Task: estimate the r²SCAN+rVV10 result for SiH3/fluorinated α-Al2O3(0001) (15.3 bridging F nm⁻²) (molecularly adsorbed at 0.73 per nm²).
Answer: E_def(surface) 0.00 eV, E_def(adsorbate) 0.00 eV, interaction energy of the deformed adsorbate and surface -0.15 eV, nonlocal dispersion contribution to the adsorption energy -0.11 eV, change in zero-point energy upon adsorption 0.03 eV and ω_max of the adsorbate (harmonic) 2235 cm^-1

Task: estimate the GGA-PBEsol result for H transport along the Σ11 (113)/[1-10] symmetric tilt grain boundary in face-centred cubic Rh (remark: the same calculation in r2SCAN missed its lab check).
Answer: activation energy Q for diffusion parallel to [1-10], incl. any defect formation 0.41 eV, activation energy Q for diffusion parallel to [33-2], incl. any defect formation 0.52 eV, change in diffusion activation energy from bulk to boundary (direction of lowest activation energy) -0.08 eV and Q_gb − Q_v + E_seg (minimum over directions, E_seg < 0 for segregation) -0.26 eV

Q: What does PBEsol ΔSCF on r²SCAN geometries give for a C–H defect pair (C_As–H_i) in CuAu-I ordered In0.5Ga0.5As in P-4m2, tetragonal (In and Ga in alternate (001) planes (the real alloy is mostly random), charge 0, atom: As with 2 Ga at 2.41 to 2.51 Å and 2 In at 2.65 to 2.66 Å, 3.4 Å from the defect) (remark: such values missed their lab check; one k-point can split like atoms by about 0.3 eV)?
A: The E_B(As 3d) − E_B(As 3d, perfect crystal) is 0.18 eV.

Task: estimate the r²SCAN result for an O atom (bonded to 2 In, 1 Ga and 1 Zn; 3.00 Å from the defect) at interstitial H (charge -1; as a hydroxyl; nearest metals Ga at 2.4 Å, Ga at 2.4 Å, In at 2.6 Å, In at 2.7 Å and In at 2.9 Å) in a-InGaZnO4 model prepared by cooling at 3 K/ps (remark: not checked against measurements; a learned potential made the glass; metals trap two of the electrons, and in HSE06 such forms are almost never as stable as charge +1; without the cell's charged background, about 0.2 eV higher per unit of positive charge; with the core hole its sign may differ).
Answer: initial-state chemical shift of the O 1s binding energy from its mean in the defect-free film 0.08 eV and initial-state O 1s core-level shift (CLS) from the same atom's binding energy in the pristine structure -0.40 eV

Q: What does r²SCAN+rVV10 give for the band of the As-H stretch of AsH2 bonded to Si (the lower in wavenumber of 2 such; one mode per cell) at the reacting site after the step AsH3(g) → AsH2* + H* (at the two atoms of one dimer (bare Si and bare Ge)) on clean, 2×1-reconstructed (001) face of silicon (computational cell 2.4 nm² in area) (remark: the product may have lower forms)?
A: The mean bond distance of the stretching bonds is 1.527 angstrom and the Cartesian force constant of the bonded pair projected onto the bond axis is 16.1 eV/Å².

Q: What does r²SCAN+rVV10 give for the reaction Al* + 3 F* + 3 H2(g) → AlH3(g) + 3 HF(g) at the added Al atom (originally bonded to 5 F) on α-AlF3(01-12) with one added AlF3 unit (1.92 nm² cell) (remark: this method missed its lab check on which materials etch)?
A: The overall reaction energy per removed atom is 8.86 eV.

Q: What does harmonic transition-state theory on r²SCAN+rVV10//rev-vdW-DF2 give for the surface reaction HCOOH_ads → COOH_ads + H_ads on single-crystal Cu(111) (remark: the same calculation in rev-vdW-DF2 missed its lab check on barriers)?
A: The log₁₀ of the forward rate constant k_f (s⁻¹) at 200 °C is 2.7, the log₁₀ of the forward rate constant k_f (s⁻¹) at 300 °C is 4.4, the log₁₀ of the forward rate constant k_f (s⁻¹) at 400 °C is 5.6, the log10 of the site-normalized backward rate constant in s⁻¹ at unit coverages, 300 °C is 5.9 and the log10 of the reaction probability per gas-surface collision at 300 °C is -6.4.

Task: estimate the optB88-vdW//r²SCAN+rVV10 result for the reaction O-H* + HfCl4 → O-HfCl3* + HCl at a full inhibitor layer of trimethoxy(phenyl)silane (bound by SiPh(OMe)3 + H* → SiC8H11O2* + CH4O; 2.5 per nm²) on OH-terminated amorphous HfO2 (6.7 OH nm⁻²) (1.19 nm² of surface per supercell) (remark: not checked against measurements; one patch of a glass that a learned potential made; other bonds change too).
Answer: final-state energy with products adsorbed, relative to reactants at infinite separation 0.16 eV and ΔE, separated reactants → separated products 0.32 eV

Task: estimate the GGA-PBEsol result for WHfSi in Pnma, orthorhombic (after r2SCAN structural relaxation, unit cell with b < a < c).
Answer: specific Sharvin conductance, (001) plane 0.377 ×10¹⁵ S/m², specific Sharvin conductance, (100) plane 0.442 ×10¹⁵ S/m², specific Sharvin conductance, (010) plane 0.333 ×10¹⁵ S/m², specific Sharvin conductance, (110) plane 0.355 ×10¹⁵ S/m², specific Sharvin conductance, (101) plane 0.413 ×10¹⁵ S/m² and specific Sharvin conductance, (011) plane 0.332 ×10¹⁵ S/m²

Task: estimate the r²SCAN result for O segregant at the Ti-terminated Ru(0001)/TiN(111) coincidence interface (one solute per 1.01 nm² of interface, lattice-matched at 16:13 surface cells with a 13.9° twist, mismatch strain of 0.3% and 0.3% taken up by TiN) (remark: this method missed its lab check; an idealized interface, with no sites tried inside the TiN; the conductor would break within itself first).
Answer: Rice-Wang change in cleavage work per impurity atom (negative when embrittling), impurity left on the TiN side of the cleaved interface -3.07 eV and change in interfacial work of separation ΔW_sep per area, solute on the TiN side after fracture -0.49 J m⁻²

Task: estimate the HSE06 + a hydrogenic model with r²SCAN's band mass result for a Si-for-Ga substitution (Si_Ga) in alpha-Ga2O3 (remark: the host's gap may be too narrow; this method missed its lab check).
Answer: (0/+) CTL above the VBM 4.62 eV and (0/+) CTL below the CBM 0.02 eV
In the lab, Ga2O3 (β, C2/m) shows a defect level below the conduction band of 30 meV (for Si, donor, Ga site, temperature-dependent Hall effect) and a defect level below the conduction band of 31 meV, or 0.031 eV (single crystal, for Si, donor, donor density 1.4e17 cm-3, EFG bulk, temperature-dependent Hall effect).

Q: What does transition-state theory on r²SCAN+rVV10 give for the etch step (*O)SiF3 + HCl(g) → *OH + SiClF3(g) (HCl breaking the last Si-O back bond) on SiO2(101) surface in the α-cristobalite phase with a silanol number of 4.9 OH/nm² (single silanols) (simulation box with 1.63 nm² in-plane area) (remark: this method missed its lab check on barriers)?
A: The log base 10 of the number of barrier crossings per second per open site from the gas at 25 °C and 1 Torr is -12.0, the log base 10 of the number of barrier crossings per second per open site from the gas at 250 °C and 1 Torr is -6.0, the log base 10 of the number of barrier crossings per second per open site from the gas at 600 °C and 1 Torr is -2.8, the base-10 logarithm of the first-order rate constant in s⁻¹ for reaction of the adsorbed reactant at 25 °C is -8.9, the base-10 logarithm of the first-order rate constant in s⁻¹ for reaction of the adsorbed reactant at 250 °C is 0.0 and the base-10 logarithm of the first-order rate constant in s⁻¹ for reaction of the adsorbed reactant at 600 °C is 4.6.